DFT-PBEsol run on rhombohedral Li₂CuTlAs₂ in R3m, rhombohedral, at 10 GPa finished: DOS near EF (about ±0.2 eV) = 0.102 states/eV per atom
WC run on cubic Ce₃InO in Pm-3m, cubic finished: DOS near EF (about ±0.2 eV) = 2.441 states/eV per atom, electron spin polarization in an energy window around EF = 21.70 %, max. atomic spin moment ms = 0.387 μ_B
optB88-vdW run on orthorhombic PtCu₂Al₃ in Fmm2, orthorhombic, at 1.5 GPa finished: DOS near EF (about ±0.2 eV) = 0.347 states/eV per atom
r2SCAN+D3(BJ) run on B1 lutetium monosulfide finished: DOS near EF (about ±0.2 eV) = 0.397 states/eV per atom, avg. Fermi velocity vF = 9.756 10⁵ m/s
DFT-PBEsol run on rhombohedral RuPt in R-3m, rhombohedral finished: DOS near EF (about ±0.2 eV) = 1.386 states/eV per atom, avg. Fermi velocity vF = 4.417 10⁵ m/s
PBEsol+D3(BJ) run on trigonal InGaSbAs in P3m1, trigonal finished: DOS near EF (about ±0.2 eV) = 0.124 states/eV per atom
WC run on orthorhombic MnFePtNi in Pmmm, orthorhombic, +3% biaxial strain in the (010) plane (remark: not the ground state) finished: DOS near EF (about ±0.2 eV) = 1.232 states/eV per atom, avg. Fermi velocity vF = 2.815 10⁵ m/s, electron spin polarization in an energy window around EF = 30.70 %, max. atomic spin moment ms = 2.617 μ_B
revTPSS run on tetragonal LaIrGe in I4₁md, tetragonal finished: DOS near EF (about ±0.2 eV) = 0.538 states/eV per atom
DFT (r2SCAN) run on Si2C3 in R3m (remark: doubtful) finished: DOS near EF (about ±0.2 eV) = 0.136 states/eV per atom
optB86b-vdW run on TiCrN2 in P4/mmm, +2.4% biaxial strain in the (110) plane finished: DOS near EF (about ±0.2 eV) = 0.383 states/eV per atom, avg. Fermi velocity vF = 5.074 10⁵ m/s, electron spin polarization in an energy window around EF = -5.81 %, max. atomic spin moment ms = 2.374 μ_B
PBE+D3(BJ) run on HfPt2Se6 in P-3m1, +0.5% uniaxial strain along [1-100] finished: DOS near EF (about ±0.2 eV) = 0.131 states/eV per atom, strain energy per atom = 0.202 meV atom⁻¹, σ_uniaxial (tensile > 0) = 0.605 GPa
DFT-PBE run on orthorhombic WTiO₄ in Cmmm, orthorhombic finished: DOS near EF (about ±0.2 eV) = 0.630 states/eV per atom
DFT (r2SCAN) run on rhombohedral silver gallium ditelluride (AgGaTe₂) in R3m, rhombohedral finished: DOS near EF (about ±0.2 eV) = 0.527 states/eV per atom, avg. Fermi velocity vF = 6.491 10⁵ m/s
DFT-PBE run on rhombohedral GaTaCGe in R3m, rhombohedral, on the lattice of GaVCGe finished: DOS near EF (about ±0.2 eV) = 0.384 states/eV per atom, avg. Fermi velocity vF = 7.049 10⁵ m/s
LDA (VWN) run on hexagonal zinc silicon nitride (ZnSiN₂) in P-6m2, hexagonal finished: DOS near EF (about ±0.2 eV) = 0.390 states/eV per atom
DFT (r2SCAN) run on monoclinic Pt₃PdGeSi₃ in Pm, monoclinic finished: DOS near EF (about ±0.2 eV) = 0.237 states/eV per atom
DFT (r2SCAN) run on CaF2-type cobalt disilicide finished: DOS near EF (about ±0.2 eV) = 0.321 states/eV per atom, avg. Fermi velocity vF = 7.903 10⁵ m/s
PBE+D3(BJ) run on trigonal ZrWSe₂Te₂ in P3m1, trigonal finished: DOS near EF (about ±0.2 eV) = 0.454 states/eV per atom
DFT-PBEsol run on orthorhombic platinum disulphide (PtS₂) in Pnnm, orthorhombic finished: DOS near EF (about ±0.2 eV) = 0.443 states/eV per atom
LDA (VWN) run on hexagonal ZrVN₂ in P-6m2, hexagonal finished: DOS near EF (about ±0.2 eV) = 0.485 states/eV per atom
DFT-PBEsol run on tetragonal In₄GaPAs₄ in I4mm, tetragonal finished: DOS near EF (about ±0.2 eV) = 0.540 states/eV per atom
DFT-PBEsol run on rhombohedral InGaNSb in R3m, rhombohedral (remark: doubtful) finished: DOS near EF (about ±0.2 eV) = 0.177 states/eV per atom
DFT-PBE run on tetragonal LaNi₂Ge₂ in I4/mmm, tetragonal finished: DOS near EF (about ±0.2 eV) = 0.780 states/eV per atom
DFT-PBE run on alpha-molybdenum diboride in P6/mmm, hexagonal, -1% biaxial strain in the (0001) plane finished: DOS near EF (about ±0.2 eV) = 0.481 states/eV per atom, avg. Fermi velocity vF = 6.601 10⁵ m/s
DFT-PBE run on tetragonal HfWSe₅ in I4mm, tetragonal finished: DOS near EF (about ±0.2 eV) = 0.590 states/eV per atom
rev-vdW-DF2 run on hexagonal NbWTe₄ in P-6m2, hexagonal, +2% uniaxial strain along [1-100] finished: DOS near EF (about ±0.2 eV) = 0.571 states/eV per atom, strain energy per atom = 3.052 meV atom⁻¹, σ_uniaxial (tensile > 0) = 1.983 GPa
DFT (r2SCAN) run on rhombohedral CuIn in R-3m, rhombohedral finished: DOS near EF (about ±0.2 eV) = 0.378 states/eV per atom
DFT-PBEsol run on tetragonal Cu₂InSb in P4/mmm, tetragonal, on the lattice of Ag2InSb (remark: doubtful) finished: DOS near EF (about ±0.2 eV) = 0.426 states/eV per atom
rVV10 run on Zn3Sb2 in Pn-3m (remark: doubtful) finished: DOS near EF (about ±0.2 eV) = 0.256 states/eV per atom
DFT-PBEsol run on orthorhombic Ta₃NbC₄ in Cmmm, orthorhombic finished: DOS near EF (about ±0.2 eV) = 0.322 states/eV per atom
DFT-PBE run on PrOCl in P4/nmm finished: DOS near EF (about ±0.2 eV) = 3.844 states/eV per atom, electron spin polarization in an energy window around EF = 100 %, max. atomic spin moment ms = 1.951 μ_B
revTPSS run on trigonal ZrWHf₂N₄ in P-3m1, trigonal, on the lattice of ZrWMo2N4 finished: DOS near EF (about ±0.2 eV) = 0.403 states/eV per atom